DFT results

Calculations on GeS2O8 (C2/m) with r²SCAN+rVV10 yield a mean electron mass of 0.82 m_e.

Calculations on ZrPt2S5Se (Cm, No. 8) with r²SCAN+rVV10 (remark: doubtful) yield a mean electron mass of 0.69 m_e.

With r²SCAN+SOC, we obtain for Cd3Zn2STe4 (Cm, No. 8) a mean electron mass of 0.10 m_e.

Calculations on CaCu2SeS (C2/m, No. 12) with DFT (PBEsol) yield a mean electron mass of 0.15 m_e.

With hybrid DFT (HSE06), we obtain for Sc2SnSe3S (Cm, No. 8) a mean electron mass of 0.36 m_e.

Calculations on CsTlIn2I4 (P2/m, No. 10) with mTASK (remark: doubtful) yield a mean electron mass of 0.42 m_e.

With DFT (r2SCAN), we obtain for Sc4AlN5 (Immm, No. 71) (remark: doubtful) a mean electron mass of 0.29 m_e.

Calculations on Rb2PdCd2Cl8 (C2/m, No. 12) with DFT (PBEsol) (remark: doubtful) yield a mean electron mass of 2.85 m_e.

With DFT (r2SCAN), we obtain for LiSrCuF6 (P312) a mean electron mass of 4.87 m_e.

With DFT (PBEsol), we obtain for MgLuNO (Pmma, No. 51) a mean electron mass of 0.28 m_e.

Calculations on Pb2CdO2I2 (C2/m) with optPBE-vdW yield a mean electron mass of 0.50 m_e.

Calculations on Ag2GaBTeSe3 (P1) with DFT (r2SCAN) yield a mean electron mass of 0.13 m_e.

Calculations on BaSr2Al2MoO9 (P-3m1, No. 164) with DFT (PBEsol) yield a mean electron mass of 0.98 m_e.

With DFT (r2SCAN), we obtain for Fr4Br3I (Cmmm, No. 65) a mean electron mass of 0.34 m_e.

With DFT (LDA), we obtain for Sr2YAgSe4 (P2/m, No. 10) a mean electron mass of 0.39 m_e.

Calculations on BaSb2O4 (R-3m, No. 166) with optB88-vdW yield a mean electron mass of 2.61 m_e.

With DFT (r2SCAN), we obtain for RbCdInF6 (P312, No. 149) a mean electron mass of 0.62 m_e.

Calculations on InPS3Se (P1, No. 1) with DFT (r2SCAN) (remark: doubtful) yield a mean electron mass of 1.09 m_e.

Calculations on MgCdZnO3 (P2_1/m, No. 11) with DFT (PBEsol) yield a mean electron mass of 0.20 m_e.

With HISS, we obtain for Li2MgZnH6 (R3) a mean electron mass of 0.41 m_e.

With DFT (PBEsol), we obtain for NaBiSSe (R3m) a mean electron mass of 0.19 m_e.

With DFT (LDA), we obtain for Cd5HgTe6 (P31m) (remark: doubtful: the gap is so narrow that the bands may be inverted) a mean electron mass of 0.02 m_e.

Calculations on NaAgN2O6 (R-3, No. 148) with DFT (PBEsol) (remark: doubtful) yield a mean electron mass of 2.06 m_e.

Calculations on CaICl (C2/m, No. 12) with vdW-DF3-opt1 (remark: doubtful) yield a mean electron mass of 1.01 m_e.

With v2-sregTM, we obtain for AgZnNO4 (I-4, No. 82) a mean electron mass of 0.40 m_e.

Calculations on Cd3Zn2Te5 (Imm2, No. 44) with DFT (PBEsol) yield a mean electron mass of 0.06 m_e.

With vdW-DF-C09, we obtain for Tl2Ga2S3Se (Cm, No. 8) a mean electron mass of 0.63 m_e.

Calculations on Gd3Sc3TeO12 (R3, No. 146) with PBEsol+U yield a mean electron mass of 0.93 m_e.

Calculations on GaAl3BAs5 (R3m, No. 160) with r²SCAN+D3(BJ)-ATM yield a mean electron mass of 0.12 m_e.

With WC, we obtain for CsKLi2Te2 (P-3m1) a mean electron mass of 0.24 m_e.

With DFT (PBEsol), we obtain for Ti2Ru3P2 (R3m, No. 160) a mean electron mass of 0.72 m_e.

Calculations on Mg2Hg2Se3S (Pm, No. 6) with MN15-L yield a mean electron mass of 0.16 m_e.